* TaWSSe3 in Cm, Sc_Ta (next to 1 S and 5 Se), 1 in every 4 substituted: rVV10 lattice constant a 26.52 Å, lattice constant b 3.417 Å, lattice constant c 5.914 Å, mean distance from the doped site to its 6 nearest neighbours 2.646 Å, change in volume per atom 1.474 %